Calculated properties

DFT-PBEsol gives O-deficient monoclinic Hf0.5Zr0.5O2 (P21/c) with 1.56% of O sites vacant and uncompensated (clamped to the polar phase's (001) plane at 0% biaxial strain, in its own lowest orientation, one quasi-random Hf16Zr16O63 cell) (remark: not checked against measurements) a total energy relative to the ferroelectric orthorhombic (Pca2_1) film of -45.1 meV per formula unit.
r2SCAN+rVV10 gives the band of the skeletal bend at CH bonded to two C and Pt (mixed with the skeletal bend at C bonded to three C and Pt; one mode per cell) at the reacting site after the step Pt(MeCp)Me3 → C9H15Pt* + H* (Pt(MeCp)Me3 dissociates at a C-H bond of the ring's methyl) on Ir(111), with a quarter layer of O in fcc hollows (2×2) (1.0 nm² cell) (remark: such values missed their lab check in r2SCAN+rVV10; the product may have lower forms) a band position (harmonic approximation) of 528 cm⁻¹ and an ω_harm (D in place of H) of 475 cm⁻¹.
r2SCAN+rVV10 predicts that the band of the antisymmetric C-H stretch of CH2 bonded to two C (mixed with the antisymmetric C-H stretch of CH3 bonded to C; antisymmetric C-H stretch of CH2 bonded to C and Si; one mode per cell) at the reacting site after the step O-H* + Si(nPr)(OMe)3 → O-Si(nPr)(OMe)2* + MeOH on α-cristobalite SiO2(101) with 4.9 single silanols per nm² (1.6 nm² cell) (remark: such values missed their lab check in r2SCAN+rVV10; the product may have lower forms) has a band position (harmonic approximation) of 3053 cm⁻¹, a Morse-corrected vibrational frequency of 2925 cm⁻¹ and an ω_harm (D in place of H) of 2261 cm⁻¹.
HSE06 + transition-state theory with r2SCAN prefactors gives the Cl-for-O substitution in amorphous Ga-Zn oxide with 1 Ga to every 2 Zn (mean over sites) (remark: a learned potential made the glass; not checked against measurements; a lower hop is often missed; one hop doesn't show how mobile it is) a log10 k_hop for Cl relocating by its lowest-barrier hop, k in s⁻¹, q = +1, 100 °C of -11.5, a log10 k_hop for Cl relocating by its lowest-barrier hop, k in s⁻¹, q = +1, 250 °C of -4.3 and a log10 k_hop for Cl relocating by its lowest-barrier hop, k in s⁻¹, q = +1, 400 °C of -0.4.
DFT-r2SCAN gives a Ga atom (bonded to 4 O; 2.79 Å from the defect) at interstitial H (charge -1; as H on metal; nearest metals Ga at 1.6 Å, Ga at 2.3 Å, Ga at 2.8 Å, Ga at 2.9 Å and Zn at 3.0 Å) in gallium zinc oxide (amorphous, 5 Ga per 1 Zn) (remark: such values missed their lab check; a learned potential made the glass; usually not the lowest form at this charge) a C_Q(⁷¹Ga) of 12.4 MHz and an EFG asymmetry parameter η of 0.82.
DFT-r2SCAN gives a free-standing 1.41 nm thick (112) film of HfAl3 (No. 139) (D022 structure, 6 atomic layers) a Fermi-level DOS per atom of 0.388 states/(eV atom).
HISS predicts that an Al vacancy near the interface of pseudomorphic Al0.25Ga0.75N on GaN(0001) (4.2 Å into the Al0.25Ga0.75N from interface 1, the Ga face, (0001), of GaN against Al0.25Ga0.75N, at a site bonded to 4 N, Fermi level at the VBM of GaN, against fcc Al) (remark: one site in one model; the defect moves or rebonds away from this site; a hybrid's energy for a metal is a doubtful reference; not checked against measurements) has a ΔEf, charge state +4 of 6.09 eV, a ΔEf, charge state +3 of 6.62 eV and a ΔEf, charge state +2 of 8.15 eV.
TASK on r2SCAN geometries predicts that BAs (F-43m) with Mg on 6.25% of the B sites (2.3×10²¹ cm⁻³) (periodic array of neutral dopants, at the undoped r2SCAN lattice, no spin-orbit coupling) (remark: not checked against measurements) has a Fermi level position below the VBM in a rigid-band model of the undoped host with the same number of holes of 0.669 eV and a rigid-band DOS at EF of the host at the same p-type carrier concentration of 5.8e+21 per eV per cm³.
HSE06 on r2SCAN geometries predicts that an O atom (bonded to 1 In and 2 Ga; 3.55 Å from the defect) at an O vacancy with one H 2.7 Å away (charge -1; as H on metal; the missing O was bonded to 1 In and 2 Zn; the metals nearest to the vacant site are Zn at 1.2 Å, Zn at 1.8 Å, In at 2.3 Å, Ga at 2.9 Å and Ga at 2.9 Å) in am-InGaZnO4 (remark: such values missed their lab check; a learned potential made the glass; metals trap two of the electrons, and in HSE06 such forms are almost never as stable as charge +1) has an oxygen-17 quadrupolar coupling C_Q of 5.70 MHz.
r2SCAN+rVV10 gives Co adatom on free-standing single-layer 1T-PtSe2 with a V_Pt monovacancy (at the transition state for passing through) (remark: the top is a crossing of two electronic states) a z coordinate relative to the sheet's mid-plane of 2.40 Å and a deformation energy, E_def, of the 2D sheet of 0.23 eV.
harmonic transition-state theory on r2SCAN+rVV10//rev-vdW-DF2 gives the dissociation CH3CH(CH3)OH* → CH3C(CH3)OH* + H* on the Mo(110) surface precovered with 1.1 toluene molecules per nm² (1.75 nm² cell) (remark: the same calculation in rev-vdW-DF2 missed its lab check on clean surfaces' barriers; may be too fast, as any rise to the separated fragments isn't counted) a log10 of the forward rate constant in s⁻¹ at 200 °C of 4.6, a log10 of the forward rate constant in s⁻¹ at 300 °C of 6.0 and a log10 of the forward rate constant in s⁻¹ at 400 °C of 6.9.
r2SCAN+rVV10//rev-vdW-DF2 gives the elementary step SiCl3OH* + * → SiCl2OH* + Cl* on Mo5Si3(110) with Si termination (remark: the same calculation in rev-vdW-DF2 missed its lab check) an activation energy (Ea) relative to the adsorbed reactant state of 0.68 eV and an apparent activation energy relative to the gas-phase reactant of 0.18 eV.
r2SCAN-D4/SMD//B3LYP-D4 with no outer waters predicts that the aqueous-phase ligand substitution step [TiO(C2H5NO2)(H2O)4]²⁺ + C2H5NO2 ⇄ [TiO(C2H5NO2)2(H2O)3]²⁺ + H2O (ligand, in any protonation state: glycinate) (remark: not checked against measurements, and ωB97M-V/SMD's mean absolute error on binding constants is 9.3 log units) has a log Keq at 25 °C of 8.3.
DFT-HSE06 predicts that free-standing puckered GeS ML with Si at one Ge site has a ground-state charge for electron chemical potential at midgap of 0.00 e, a largest stable q (signed) of 1 e and a lower end of the range of stable charges of 0.00 e.
r2SCAN on r2SCAN+rVV10 geometries gives adsorbed atomic O on aminated monoclinic HfO2(001), with 3.8 bridging NH2 and 3.8 bridging OH per nm² (coverage 0.95 per nm²) (remark: the surface is metastable, as it has a lower form; at best metastable, as a reacted form is lower; a bond of the surface opens) an E_vac(with adsorbate) − E_vac(without adsorbate) of 0.20 eV.
r2SCAN on HSE06 geometries predicts that a defect pair of a Ti substitutional on Ga and a Ga vacancy in β-gallium oxide (No. 12) (charge +1, spin 1/2, on the Ga site with 4 O at a mean 1.84 Å and the Ga site with 4 O at a mean 1.84 Å, about C2 symmetry, nucleus: O with 4 Ga at 1.88 to 2.09 Å, 2.79 Å from the atom with the most spin, mean of 2 alike) (remark: the ground state is unsure; may be spin-contaminated; in a test radical the isotropic part was over 25% off the all-electron value) has an isotropic hyperfine parameter a for ¹⁷O of -3.61 MHz and an electron–nuclear dipolar coupling constant T for ¹⁷O (A∥ = A_iso + 2T) of -4.83 MHz.
PBEsol ΔSCF on r2SCAN+rVV10 geometries gives a C atom (in C3H8AlO2; bonded to 3 H and C; one of 2 alike) of the adsorbed product of the step O-AlMe(OiPr)* + H2O → O-Al(OH)(OiPr)* + CH4 (earlier: AlMe2(OiPr) monomer binds at O-H and loses Me as CH4) on a-Ta2O5 with OH coverage of 4.7 nm⁻² (coverage 0.79 per nm²) (remark: its lab check passed, but had no case like this; one small patch, and a learned potential made the glass; the surface is metastable, as it has a lower form; the product may have lower forms) a BE(C 1s) relative to E_vac of the surface prior to adsorption (single-line experimental calibration) of 289.19 eV.
ωB97M-V/C-PCM//B3LYP-D4 predicts that the aqueous cleavage of the Ta-O bond of TaO(OH)2-OTaO(OH)2 (a cluster model of Ta2O5) by OH⁻ (1 further explicit water, etchant at 1 mol/L, hydrolysis) (remark: this method missed its lab check; the metal has fewer neighbors than in many solids, so may react far more easily than its film; the metal may hold too few waters; with so few waters the barrier may be far off; ωB97M-V's barriers on metals are below measured ones; forms with a further bridge, which can be much lower, were left out) has a Gibbs free energy barrier at 25 °C (largest rise from the reactants or any preceding minimum) of 67.8 kJ/mol and a log10 of the Eyring rate constant per bond (s⁻¹) at 25 °C and 1 M etchant of 0.9.
harmonic transition-state theory on RPBE//rev-vdW-DF2 predicts that the reaction Si2H6* → 2 SiH3* on Ni-terminated δ-Ni2Si(100) (axes b < a < c) precovered with 2.9 PF3 per nm² (1.05 nm² cell) (remark: the barrier may be too high, as the path starts above the reactants' lowest state; the saddle has no imaginary mode on a rigid slab; the layer rearranges into a higher form than its reference, and a lower one may exist; the barrier may be too low, as DFT didn't follow the whole path; an earlier saddle may be higher) has a decadic logarithm of the reactive sticking coefficient at 300 °C in the absence of blocking by the layer of -1.3.
DFT-r2SCAN predicts that a Pd substitutional on Ga in GaAs (gallium arsenide) (in its lowest form at each charge) (remark: the spin is unsure) has a lowest principal value of the force dipole tensor at defect charge q = -1, Fermi level at the top of the valence band (positive when it dilates the crystal) of -2.8 eV, a middle principal elastic dipole moment at charge -1, Fermi level at VBM (sign convention: positive expands the crystal) of -1.8 eV and a largest eigenvalue of the defect force-dipole tensor at charge -1, with the Fermi level at the valence band edge (positive when the defect expands the lattice) of 5.0 eV.
RPBE//rev-vdW-DF2 predicts that CoCl adsorbed on the H-precovered (6.6 nm⁻²), Al/Co-terminated CoAl(110) surface (0.91 nm² cell) (remark: the same calculation in rev-vdW-DF2 missed its lab check on clean surfaces) has a formation energy, ΔE_form, using solid Co, HCl gas and H2 gas as references of -0.51 eV.
DFT-PBEsol gives a single W adatom on the Ru_0.75Ag_0.25 top layer of Ru(0001) (remark: not checked against measurements; the added element's arrangement is assumed) an adatom migration barrier for hopping in the most favourable direction of 2.455 eV and an E_exch, barrier for swapping with a top-layer atom of 2.431 eV.
r2SCAN+rVV10 gives monoclinic (P21/c) ZrO2 with Sc on 12.5% of the cation sites and Mo on 6.25% of the cation sites (stress-free, one quasi-random Zr26Sc4Mo2O64 cell) a mean static dielectric constant at fixed strain of 21.2, a smallest principal static relative permittivity, strain-clamped of 16.9, an intermediate principal component of the static permittivity tensor (clamped) of 22.1 and a largest principal static dielectric constant at fixed strain of 24.5.
optB86b-vdW predicts that an AbA-CaC-AcA-stacked MoS2/WS2/WS2 heterotrilayer (bottom layer first) (sites lettered from the bottom, anions in capitals, strained to a common lattice) (remark: not checked against measurements; this method probably binds layers somewhat too strongly) has an interlayer binding energy Eb per interface of 25.19 meV/Å².